Calculations on Pd at the coincidence-site interface joining Mo(110) to TiN(001) (Γ = 1/0.84 atoms/nm², 12:10 interface supercell, twisted by 26.2°, TiN lattice strained -1.9% and -4.1%) with DFT-r2SCAN (remark: this method missed its lab check; an idealized interface, with no sites tried inside the TiN; the fracture surfaces are metastable) yield a change in ideal work of separation per segregant atom, Rice-Wang thermodynamic model, segregant on the TiN fracture surface (negative if embrittling) of 1.95 eV and a change in ideal work of separation per unit area on solute segregation, solute remaining on the TiN surface of 0.37 J/m^2. With DFT-PBEsol, we obtain for In impurity at the bcc-Mo Σ13(431)[$\bar{1}$11] STGB (A = 1.01 nm² per solute) (remark: only its sign in r2SCAN was checked against measurements) a Rice-Wang ΔW$_{sep}$ per solute, most favorable free-surface site on either side of the fracture (< 0 embrittling) of -1.67 eV. Calculations on Zn segregant at the N-terminated Rh(111)/WC-type TaN(0001) coincidence interface (Γ = 1/1.00 atoms/nm², 16:13 interface supercell, twisted by 13.9°, TaN lattice strained 1.5% and 1.5%) with RPBE (remark: the same calculation in r2SCAN missed its lab check; an idealized interface, with no sites tried inside the TaN; the fracture surfaces are metastable) yield a change in ideal work of separation per segregant atom, Rice-Wang thermodynamic model, segregant on the TaN fracture surface (negative if embrittling) of 1.02 eV. With DFT-PBEsol, we obtain for Cl substituting for Mo at the coincidence interface of tetragonal MoSi2(110) with N-terminated WC-type TaN(0001) (one solute atom per 0.71 nm², matched at 4:9 surface cells, rotated by 0.1°, TaN strained by 2.8% and 2.5%) (remark: the same calculation in r2SCAN missed its lab check; an idealized interface, with no sites tried inside the TaN; may depend strongly on the coverage; the fracture surfaces are metastable) a change in ideal work of separation per segregant atom, Rice-Wang thermodynamic model, segregant on the TaN fracture surface (negative if embrittling) of -5.73 eV.